Within r2SCAN meta-GGA, RhMg2H6 (Fm-3m) is found to have a volume of 8 Å³ per atom.